DFT results

According to HSE06, Sn4P3 in R-3m (r2SCAN structure) has a mean Fermi velocity of 9.69 ×10⁵ m/s.
According to optB88-vdW//rev-vdW-DF2, the reaction Ru(Me-amd)2(CO)2(g) + 2/5 (CH3)3CNH2(g) → Ru(s) + 16/5 CH3NHCHCH2(g) + 2 CO(g) + 3/5 N2(g) (Me-amd: N,N'-dimethylacetamidinate) (remark: this method missed its lab check, putting depositions too far uphill) has an electronic reaction energy of 3.89 eV, a reaction free energy with each gas at 1 bar (200 °C) of 0.49 eV, a reaction free energy with each gas at 1 bar (300 °C) of -0.16 eV and a reaction free energy with each gas at 1 bar (400 °C) of -0.81 eV.
According to transition-state theory on rev-vdW-DF2//r2SCAN+rVV10 (no better than guessing on published processes), the initial uptake of HfCl4 after the inhibitor (dimethylamino)trimethylsilane (100 Pa; a layer with a one-molecule gap in each cell wherever it stays) on bare C54-TiSi2(001) versus amorphous SiO2 with 4.1 OH per nm² (precursor at 10 Pa) (remark: this method missed its lab check on sticking probabilities; first steps on ideal surfaces, not a film's selectivity; one patch of a glass that a learned potential made; the slab has a lower form; this approach missed its lab check on selectivity; uptake on SiO2 may be too high; uptake on TiSi2(001) is rough) has a log10 of the uptake rate on TiSi2(001) over that on SiO2 (150 °C) of 3.1 and a log10 of the uptake rate on TiSi2(001) over that on SiO2 (250 °C) of 3.4.
At the LC-ωPBE-D3(BJ)/SMD//B3LYP-D4 level, hydrolysis of the Si–Sn bond in the SiGeSn cluster model Si(OH)3-SnH3 by H2O in aqueous solution (model with 3 extra explicit waters, reacting associatively in pure water) (remark: this method missed its lab check) shows a Gibbs energy of the reactant complex relative to the separated reactants (25 °C) of 10.5 kJ/mol, a Gibbs energy of the first transition state relative to the separated reactants (Si-O forms, 25 °C) of 60.1 kJ/mol, a Gibbs energy of the first intermediate relative to the separated reactants (adduct, 25 °C) of 55.3 kJ/mol, a Gibbs energy of the second transition state relative to the separated reactants (Si-Sn breaks, 25 °C) of 74.4 kJ/mol, a Gibbs energy of the second intermediate relative to the separated reactants (with the bond broken and a new group on the center, 25 °C) of 47.7 kJ/mol and a Gibbs energy of the third transition state relative to the separated reactants (Si-O forms, 25 °C) of 67.9 kJ/mol.
At the HISS level, N on O's site with added F near the interface of amorphous SiO2 on amorphous InGaZnO4 (model 2) (a-InGaZnO4 side of interface 1, d = 6.4 Å) (remark: one site in one model; a metastable level in HSE06; includes a wider rearrangement of the stack; the same calculation in HSE06 missed its lab check) shows a transition level above valence band of amorphous InGaZnO4 (+2/+1) of 1.34 eV.
According to r2SCAN, an In atom (bonded to 5 O; 3.01 Å from the defect) at interstitial H (charge -1; as a hydroxyl; nearest metals In at 2.5 Å, In at 2.7 Å, Ga at 2.9 Å, In at 3.0 Å and Ga at 3.0 Å) in low-density amorphous InGaZnO4 (5.53 g/cm³) (remark: such values missed their lab check, which had only other elements; a learned potential made the glass; it may ionize in a larger cell; metals trap two of the electrons, and in HSE06 such forms are almost never as stable as charge +1) has a quadrupole coupling C_Q of ¹¹⁵In of 183 MHz and a field-gradient asymmetry η of 0.72.
According to harmonic transition-state theory on RPBE//rev-vdW-DF2, the reaction HCOOH* → CHOH* + O* on Cu(111) has a log10 of the backward rate constant in s⁻¹ (300 °C, per site at unit coverages) of 10.1 and a log10 of the reaction probability per collision from the gas (300 °C) of -24.8.
According to r2SCAN+rVV10, atomic H adsorbed on bare TiC(100) (coverage 0.82 per nm²) has a net Bader charge on the adsorbate of 0.00 e, a work function change on adsorption of -0.23 eV and a magnitude of the adsorbate's Hirshfeld spin moment of 0.00 μB.
According to RPBE//rev-vdW-DF2, the loss of one H atom from adsorbed AlHI to the Mo(110) surface, leaving AlI* and H* (remark: this method puts whole depositions too far uphill; an adsorbate has partly split) has a reaction energy (each species adsorbed separately) of -0.24 eV.
According to ωB97M-V//ωB97X-D3(BJ), the prereactive complex in the gas-phase abstraction reaction of H atoms with MoO2F2 forming MoO2F and HF (in the doublet electronic state) (remark: not checked against measurements) has an enthalpy at 298 K relative to the separated reactants of 1.7 kJ/mol.
At the r2SCAN+rVV10 on rescaled r2SCAN geometries level, Ar trapped at a vacancy of Al in CuAl2 in I4/mcm (Ar next to 11 Al and 4 Cu) (remark: not checked against measurements; the small cell strains the interstitial, raising its energy) shows a binding energy of interstitial Ar to the vacancy (positive if they attract, without zero-point energy) of 2.66 eV and a binding energy of interstitial Ar to the vacancy (positive if they attract, with zero-point energy from r2SCAN) of 2.65 eV.
According to ωB97M-V//ωB97X-D3(BJ), the protonolysis reaction SiCl4(g) + HI(g) → SiCl3I(g) + HCl(g) has a reaction enthalpy at 298 K of 22.0 kJ/mol, a Gibbs energy of reaction at 100 °C and 1 bar of 17.8 kJ/mol, a Gibbs energy of reaction at 200 °C and 1 bar of 16.9 kJ/mol, a Gibbs energy of reaction at 300 °C and 1 bar of 15.9 kJ/mol and a Gibbs energy of reaction at 400 °C and 1 bar of 15.0 kJ/mol.